Computed values

Rb2NaMnF6 [I4/mmm]
functional: HSE06 hybrid DFT
HSE06 BTE mean free path Λ$_{50}$ at 50% thermal conductivity accumulation at room temperature: 9.9 nm
4ph share of the total scattering rate of heat-carrying phonons at room temperature (HSE06 phonon BTE): 25.0 %

CuZn$_{2}$V$_{2}$O$_{8}$ [P$\bar{1}$, No. 2]
functional: HSE06 hybrid DFT
HSE06 BTE mean free path Λ$_{50}$ at 50% thermal conductivity accumulation at room temperature: 38.5 nm
4ph share of the total scattering rate of heat-carrying phonons at room temperature (HSE06 phonon BTE): 8.6 %

Sc$_{3}$AlN$_{2}$ [P6$_{3}$/mmc, No. 194]
functional: HSE06 hybrid DFT
HSE06 BTE mean free path Λ$_{50}$ at 50% thermal conductivity accumulation at room temperature: 28.7 nm
4ph share of the total scattering rate of heat-carrying phonons at room temperature (HSE06 phonon BTE): 6.9 %

orthorhombic CuMgO₂ [Cmme]
functional: HSE06 hybrid DFT
HSE06 BTE mean free path Λ$_{50}$ at 50% thermal conductivity accumulation at room temperature: 48.0 nm
4ph share of the total scattering rate of heat-carrying phonons at room temperature (HSE06 phonon BTE): 8.5 %
HSE06 isotope effect P = κ$_{pure}$/κ$_{nat}$ − 1 on the lattice thermal conductivity at room temperature: 2.7 %